First-principles data

Within GGA-PBEsol, cubic BaSrTi2O6 [Fm-3m, #225] (+1.5% uniaxial deformation along [111]) is found to have a volume of 12.3 Å³ per atom.
Within SevenNet-0 (machine-learned potential), rhombohedral Pb2HfTiO6 [R3m, #160] is found to have a lowest optical phonon at the zone centre (negative if imaginary) of -62.18 cm⁻¹.
triclinic Ga12P6As3BiSb2 [P1, #1] was studied in GGA-PBEsol, where its formation energy equals -0.23 eV per atom.
monoclinic MgAlSe2I [P2/m, #10] (+1.8% shear deformation between [001] and [010]) was studied in GGA-PBEsol, where its energy relative to the unstrained cell equals 0.309 meV/atom and its shear stress equals 0.204 GPa.